Simulation summary

- atomic N adsorbed on Hf/N-terminated HfN(100): rev-vdW-DF2 (remark: this method missed its lab check; the program warned about an electronic state) formation energy (reference species: NH₃(g), H₂(g)) 1.22 eV
- Mg-doped ferromagnetic Co(0001) (one Co site substituted, 1.9 Å below the surface): RPBE on rescaled rev-vdW-DF2 geometries (remark: the same calculation in rev-vdW-DF2 missed its lab check on pure metals) substitution energy of Mg for Co relative to solid Mg and ferromagnetic bulk Co 0.80 eV, E_segr from a like site at 4.0 Å depth to this site (negative if exothermic) 0.06 eV
- hafnon (hafnium silicate), Sn_Hf center, charge-state-specific ground-state geometry: DD-r2SCAN (remark: not checked against measurements) relaxation volume at charge +1, Fermi level at the top of the valence band -0.4 Å^3, relaxation volume ΔV_rel of the +1 charge state, Fermi energy at the conduction band edge 3.5 Å^3
- trigonal Ni₂Al₃ [P3̄m1], Ti_Ni center: RPBE (remark: not checked against measurements) ΔE_f relative to the most stable Ti site (Ni-rich limit set by E_f = 0 for a native defect) 2.15 eV, ΔE_f relative to the most stable Ti site (Al-rich limit set by E_f = 0 for a native defect) 1.25 eV, relative formation energy of Ti (most stable site = 0) at chemical potentials midway between the two limits 1.70 eV
- orthorhombic iridium monosilicide [Pnma], O trapped at a vacancy of Ir: RPBE on rescaled r2SCAN geometries (remark: not checked against measurements) base-10 logarithm of the number of vacancies per host atom needed to bind half of the oxygen atoms at 100 °C -30.2, base-10 logarithm of the number of vacancies per host atom needed to bind half of the oxygen atoms at 400 °C -16.7, base-10 logarithm of the number of vacancies per host atom needed to bind half of the oxygen atoms at 800 °C -10.4
- bare Mo(110), reaction Hf(NMe2)4 → C8H23HfN4* + H* (by C-H scission; Hf(NMe2)4 = tetrakis(dimethylamido)hafnium) at a full inhibitor layer of acetic acid (bound by AcOH → C2H3O* + O* + ½ H2; 3.9 per nm²), less one molecule per cell,, 1.54 nm² cell: rev-vdW-DF2//r2SCAN+rVV10 (remark: not checked against measurements) reaction energy to the adsorbed products, relative to the separated reactants -2.17 eV
- AuCu3-type ScIn3 [Pm-3m], r2SCAN structure: r2SCAN with spin–orbit coupling + Boltzmann transport with a constant mean free path (remark: not checked against measurements) transverse ordinary magnetoresistance Δρ/ρ_0 (three-axis mean, B × mean free path = 100 T·nm) 1.5 %, transverse ordinary magnetoresistance Δρ/ρ_0 (three-axis mean, B × mean free path = 1000 T·nm) 37 %, relative resistivity change from orbital motion in a longitudinal magnetic field, averaged over three axes at Bℓ = 100 T nm 1.1 %, relative resistivity change from orbital motion in a longitudinal magnetic field, averaged over three axes at Bℓ = 1000 T nm 21 %
- Si–Cl cleavage reaction of SiCl₃-Cl with OH⁻ in water, associative pathway, 3 additional explicit waters, etchant concentration 1 mol/L: B3LYP-D4/C-PCM (remark: this method missed its lab check) free energy rise between the two structures that determine the ωB97M-V barrier (25 °C) 56.1 kJ mol⁻¹
- SiHCH₃(a) → CH₃(a) + SiH(a) at the Si-terminated MoSi₂(112) surface, tetragonal polymorph: harmonic transition-state theory on r2SCAN+rVV10//rev-vdW-DF2 (remark: the same calculation in rev-vdW-DF2 missed its lab check on barriers) decadic logarithm of the forward rate coefficient in s⁻¹ at 200 °C 1.6, decadic logarithm of the forward rate coefficient in s⁻¹ at 300 °C 3.5, decadic logarithm of the forward rate coefficient in s⁻¹ at 400 °C 4.9
- polar orthorhombic (Pca21) HfO2 with C on 3.12% of the cation sites, stress-free, one quasi-random Hf31CO64 cell: DFT-LDA (remark: not checked against measurements) a-axis lattice constant 5.180 Å, b-axis length 4.983 Å, c lattice parameter 5.001 Å
- pristine Ru(0001) against a methylated amorphous SiO₂ model of SiOCH bearing 2.8 Si-CH₃ and 1.4 OH groups per nm², initial uptake of bis(ethylcyclopentadienyl)ruthenium after the inhibitor 1,2,4-triazole (100 Pa; a layer with a one-molecule gap in each cell wherever it stays), gas-phase precursor at a pressure of 10 Pa: transition-state theory on optB88-vdW//r2SCAN+rVV10 (no better than guessing on published processes) (remark: r2SCAN+rVV10 missed its lab check on sticking probabilities; first steps on ideal surfaces, not a film's selectivity; one patch of a glass that a learned potential made; the slab may have a lower form; this approach missed its lab check on selectivity; uptake on Ru(0001) may be too high; uptake on SiOCH may be too high) log10 of the uptake rate ratio of Ru(0001) to SiOCH at 250 °C 14.4, log10 of the uptake rate ratio of Ru(0001) to SiOCH at 350 °C 11.4
- gas-phase reaction BH2I → BH + HI: r2SCAN-D4//PBE0-D3(BJ) (remark: not checked against measurements; the saddle lies below the separated products) Δ‡H at 298 K (one step) 415.2 kJ mol⁻¹